| Crystal | Case | Functional | Remark | ⁷¹Ga C_Q [MHz] |
|---|---|---|---|---|
| amorphous InGaZnO4 of low density (5.24 g/cm³) | Ga atom (bonded to 4 O at 1.79 to 1.87 Å), defect-free, quenched sample 2 | r²SCAN with semicore states | such values missed their lab check; a learned potential made the glass | -21.7 |